{"compound": "cubic TiRh3H", "space_group": "Pm-3m", "method": "r2SCAN+rVV10", "average volume per atom [Å³ per atom]": 11.5}
{"compound": "monoclinic NdTmSiO5", "space_group": "C2/c", "method": "r2SCAN", "remark": "4f moments left out", "net spin moment [μ_B/atom]": 0.00}
{"compound": "tetragonal BaIr2Sn2", "space_group": "I4/mmm", "method": "r2SCAN", "average volume per atom [Å³ per atom]": 24.0}
{"compound": "cubic (3C) AlN layer with a thickness of 20 µm and a doping density of 4 × 10¹⁵ cm⁻³", "method": "VASP (mBJ)", "VBD [V]": 6250, "critical field Ec [MV/cm]": 3.99, "electric field F at αe = 10⁴ cm⁻¹ [MV/cm]": 3.99}
{"compound": "monoclinic BiAuW2O8", "space_group": "C2/c", "method": "r2SCAN", "E_form [eV per atom]": -1.77}
{"compound": "SiC: 4H-SiC with 1 B, 2 C and 1 O added, and 1 Si removed, in charge state −1, structure 1d2c47", "method": "Our DFT code (PBEsol)", "energy relative to the initial configuration [eV]": 1.07}
{"compound": "tetragonal La2NiSb4", "space_group": "P-4m2", "method": "r2SCAN", "net spin moment [μ_B/atom]": 0.00}
{"compound": "SnS, doped with 10^19 cm⁻³ Na, grown at 680 °C with anion share 1", "method": "Our DFT code (r2SCAN)", "log₁₀ of the valence-band hole concentration in cm⁻³": 20.38, "log10(compensating charge concentration [cm^-3])": 14.96, "log₁₀ of the solubility C_sol in cm⁻³": 20.71, "chemical potential excess over saturation [eV]": -0.457}
{"compound": "tetragonal GaAlWO6", "space_group": "P-421m", "method": "r2SCAN+rVV10", "E_form [eV per atom]": -2.55}
{"compound": "orthorhombic KSrSb", "space_group": "Pnma", "system": "H interstitial defect", "method": "r2SCAN+rVV10, against HSE06's band edges", "donor ionisation energy (EC − ED) [eV]": 1.01, "interstitial hydrogen acceptor energy EA − EV [eV]": 1.04, "ionization energy of the deepest defect level, measured from the nearer band edge [eV]": 1.01}
{"compound": "rock-salt ZrAs", "method": "r2SCAN+rVV10", "calculated density [g/cc]": 6.84, "cohesive energy [eV per atom]": 5.81, "electronic DOS g(EF) [per eV per atom]": 0.497}
{"compound": "monoclinic BaS2", "space_group": "C2/c", "method": "r2SCAN+rVV10", "calculated density [g/cc]": 3.82, "cohesive energy [eV per atom]": 4.48, "measured": "density = 3.84 g/cm³ (YbS2 type, single crystal, X-ray density, X-ray diffraction)"}
{"compound": "EuGe2-type SrGe2(10-11) surface", "method": "PBE", "specific surface energy [J m⁻²]": 0.61}
{"compound": "hexagonal CsAc2Ag5Sn", "space_group": "P-6m2", "method": "r2SCAN", "calculated density [g/cc]": 7.41, "formation energy ΔEcp relative to the most competing phases [meV per atom]": 32, "cohesive energy [eV per atom]": 3.12, "electronic DOS g(EF) [per eV per atom]": 0.34}
{"compound": "TlCd8Rh15O32", "space_group": "R-3m", "method": "HSE06", "calculated Eg^SOC [eV]": 2.23}
{"compound": "Hf2Se", "space_group": "P63/mmc", "system": "(10-10) surface", "method": "r2SCAN+rVV10", "workfunction [eV]": 4.14}
{"compound": "tetragonal Ra2BaTiO5", "space_group": "P4/mmm", "method": "r2SCAN", "net spin moment [μ_B/atom]": 0.00}
{"compound": "IrSi2–silicon junction (A orientation, doping density 3 × 10²⁰ per cm³)", "method": "PBE", "ideal work of separation [J m⁻²]": 2.16}
{"compound": "monoclinic Li2ZnSiO4", "space_group": "Pc", "system": "gap: G0W0, wavelength: 589, thickness: 500", "method": "r2SCAN with independent particles and G0W0's gap, where absorption reaches 1 per μm", "remark": "by direct transitions alone, 0.40 eV above the indirect gap", "absorption onset (α = 1 μm⁻¹) [eV]": 7.68}
{"compound": "trigonal Pd9B", "space_group": "P-31m", "method": "r2SCAN", "calculated bandgap energy [eV]": 0.00}
{"compound": "PbFCl-type EuOCl", "method": "r2SCAN", "calculated density [g/cc]": 6.33, "formation energy ΔEcp relative to the most competing phases [meV per atom]": -88, "cohesive energy [eV per atom]": 5.00, "electronic DOS g(EF) [per eV per atom]": 0.24, "measured": "density = 6.42 g/cm³"}
{"compound": "tetragonal SrPtP", "space_group": "I41md", "method": "r2SCAN", "calculated density [g/cc]": 8.12, "formation energy ΔEcp relative to the most competing phases [meV per atom]": 34, "cohesive energy [eV per atom]": 4.84, "electronic DOS g(EF) [per eV per atom]": 0.37}
{"compound": "−1.5% strained Cu3Re/Os(0001) surface at 10000 Pa and 25 °C", "method": "VASP (RPBE)", "remark": "counted from water less hydrogen", "ΔE_O [eV]": -0.43}
{"compound": "orthorhombic CsLi2(NH2)3", "space_group": "Cmcm", "method": "r2SCAN+rVV10", "net spin moment [μ_B/atom]": 0.00}
{"compound": "triclinic Rb3Mg(PH2)2(PO4)", "space_group": "P-1", "method": "r2SCAN", "E_form [eV per atom]": -1.41}
{"compound": "Ba2ScInO5", "space_group": "Ima2", "method": "NEVPT2", "energy of the ⁴T2 crystal-field band of trivalent chromium [eV]": 1.67, "Cr(III) ⁴T1(F) vertical excitation energy [eV]": 2.69}
{"compound": "Si: the Si(001) surface with 2 C and 1 O added, structure bc565f", "method": "r2SCAN", "energy relative to the initial configuration [eV]": -2.78}
{"compound": "rhombohedral ScAlF6", "space_group": "R-3", "method": "PBEsol, with faces that PET-OMat relaxed and DFT didn't", "E_form (5 nm NP, MLFF-only slab relaxation) [eV per atom]": -3.693}
{"compound": "LaMgNi4", "space_group": "F-43m", "method": "a calculation of the electrons' pair interaction (RPA screening on LDA's bands, with Morel-Anderson retardation)", "μ* (ħω_ph = 25 meV)": 0.12}
{"compound": "Au overlayer on Ir(111)", "method": "RPBE", "d-band centre position Ed [eV]": -3.75, "minimum site-exchange energy with the second layer [eV]": 1.44, "OH scaling-relation residual [eV]": 0.04}
{"compound": "hexagonal La2Os2Br(0001) surface", "space_group": "P-6m2", "system": "another cut", "method": "r2SCAN", "specific surface energy [J m⁻²]": 0.42}
{"compound": "C15 NaPt2(1 0 0) surface", "method": "r2SCAN", "specific surface energy [J m⁻²]": 1.41}